Calculated properties

r²SCAN+rVV10 predicts that a Mo atom (in a molecule with no bond to the surface; bonded to 4 N) of intact adsorbed Mo(NtBu)2(NMe2)2 on (101) surface of α-cristobalite SiO2 with a single-silanol density of 4.9 nm⁻² (surface coverage 0.61 nm⁻²) has a shortest bond length Mo-N of 1.74 Å, a longest bond length Mo-N of 1.99 Å and a height above the adsorbate-free surface's top heavy atom of 2.8 Å.